{"compound": "ordered TiSi0.5Ge0.5", "space_group": "C2/m", "system": "(001) in-plane biaxial strain of +2.4%", "method": "RPBE", "remark": "doubtful", "strain energy [meV per atom]": 8.124}
{"compound": "ordered ZnS0.5Se0.5", "space_group": "Ima2", "method": "GGA-PBEsol", "formation enthalpy [eV per atom]": -0.73}
{"compound": "Ga2Al4SbAs5", "space_group": "P3m1", "method": "GGA-PBE", "remark": "doubtful: so small a gap may close between the k-points", "calculated electronic band gap [eV]": 0.03}
{"compound": "Zr3Mo3Bi2", "space_group": "R32", "system": "(0001) in-plane biaxial strain of -2%", "method": "GGA-PBE", "strain energy [meV per atom]": 9.561, "mean in-plane stress σ∥ (positive = tensile) [GPa]": -4.025}
{"compound": "Ga4AsSb3", "space_group": "Amm2", "method": "GGA-PBE", "formation enthalpy [eV per atom]": -0.19}
{"compound": "GaAl2P3", "space_group": "P3m1", "system": "under biaxial strain of -2.4% in the (0001) plane, other dimensions fixed", "method": "LDA", "electron effective mass [m_e]": 0.32}
{"compound": "ordered Sn0.3Ge0.3Si0.4", "space_group": "Imm2", "system": "+1.5% [010] uniaxial strain", "method": "LDA", "V/N [A^3/atom]": 24.0}
{"compound": "α-trisilicon tetranitride", "system": "-0.5% [0001] uniaxial strain", "method": "GGA-PBEsol", "unit-cell parameter a [Å]": 7.783, "unit cell dimension c [Å]": 5.607, "ρ [g/cc]": 3.168, "⟨dNN⟩ [Å]": 1.730, "shortest Si nearest-neighbour distance [Å]": 1.724, "distance from silicon to the furthest atom in its first coordination sphere [Å]": 1.751, "observed": "unstrained Si3N4 (α, P31c): a = 7.748, c = 5.618 Å (298 K), density = 3.196 g/cm³"}
{"compound": "TaNbTiN3", "space_group": "Amm2", "method": "WC", "remark": "doubtful: it includes the strain energy of another functional's geometry", "formation enthalpy [eV per atom]": -1.38}
{"compound": "ordered PbS0.5Se0.5", "space_group": "R-3m", "system": "(0001) in-plane biaxial strain of +4.5%", "method": "TPSS", "strain energy [meV per atom]": 23.76, "mean in-plane stress σ∥ (positive = tensile) [GPa]": 2.916}
{"compound": "tin(II) selenide", "system": "sheet, in-plane strain: -1%, biaxial", "method": "r²SCAN", "remark": "doubtful: it relaxed to a cell whose proportions differ from the given one's by over 8%", "calculated electronic band gap [eV]": 1.41}
{"compound": "ordered KMg0.5Zn0.5H3", "space_group": "Fm-3m", "method": "GGA-PBEsol", "ρ [g/cc]": 2.478, "⟨dNN⟩ [Å]": 2.055, "unit-cell parameter a [Å]": 7.754, "avg. NN distance at the K site (12 neighbors) [Å]": 2.742}
{"compound": "TiPdSi4", "space_group": "Amm2", "system": "on the lattice of TiNiSi4", "method": "GGA-PBEsol", "⟨dNN⟩ [Å]": 2.506, "avg. NN distance at the Pd site (10 neighbors) [Å]": 2.599}
{"compound": "AgCu2Co", "space_group": "P-6m2", "method": "PET-OMat-S (machine-learned potential)", "elastic stiffness c44 [GPa]": 33.73, "Poisson's ratio from the Hill-averaged bulk and shear moduli": 0.355, "aggregate compressional wave velocity VP [km/s]": 4.531, "transverse acoustic velocity vT in polycrystalline form [km/s]": 2.146, "Debye temperature (elastic) [K]": 303.8}
{"compound": "ReMoS2Te2", "space_group": "P3m1", "system": "(0001) in-plane biaxial strain of -1%", "method": "PBE+D3(BJ)", "calculated electronic band gap [eV]": 0.00}
{"compound": "ordered W0.5Mo0.5S1.5Se0.5", "space_group": "P3m1", "system": "(0001) in-plane biaxial strain of -0.5%", "method": "GW (G0W0@LDA)", "remark": "doubtful", "calculated lowest direct band-gap energy E_dir [eV]": 1.992}
{"compound": "NbWSe4", "space_group": "P-3m1", "method": "PET-OMat-S (machine-learned potential)", "remark": "doubtful: it includes the strain energy of another functional's geometry", "formation enthalpy [eV per atom]": -0.66}
{"compound": "Sc2InAlN4", "space_group": "P4/mmm", "method": "r²SCAN+SOC", "elastic stiffness c33 [GPa]": 338.5, "elastic stiffness c44 [GPa]": 161.1, "Poisson's ratio from the Hill-averaged bulk and shear moduli": 0.214, "aggregate compressional wave velocity VP [km/s]": 8.568, "transverse acoustic velocity vT in polycrystalline form [km/s]": 5.168, "Debye temperature (elastic) [K]": 761.9}
{"compound": "K2NiO2", "space_group": "I4/mmm", "method": "HSE", "magnetic moment [Bohr magnetons per atom]": 0.40}
{"compound": "Cr2As", "space_group": "P4/nmm", "method": "GGA-PBE", "magnetic moment [Bohr magnetons per atom]": 0.00}
{"compound": "RhCo7", "space_group": "C2/m", "system": "+2% uniaxial strain along [001]", "method": "GGA-PBEsol", "magnetic moment [Bohr magnetons per atom]": 1.54}
{"compound": "MgMn", "space_group": "Pm-3m", "system": "same cell size and shape as LiMg", "method": "GGA-PBEsol", "mean density of states in a window of roughly ±0.2 eV centred on EF [states/eV per atom]": 0.853, "mean Fermi speed [10⁵ m/s]": 4.408, "degree of spin polarisation around EF [%]": -56.91, "largest on-site spin moment [μ_B]": 3.885}
{"compound": "AuInSSe", "space_group": "R3m", "method": "GGA-PBEsol", "mean density of states in a window of roughly ±0.2 eV centred on EF [states/eV per atom]": 0.488, "mean Fermi speed [10⁵ m/s]": 5.289}
{"compound": "ordered In0.25Ga0.75P", "space_group": "P3m1", "system": "same cell size and shape as InGa3As4", "method": "HSE03", "calculated electronic band gap [eV]": 1.01}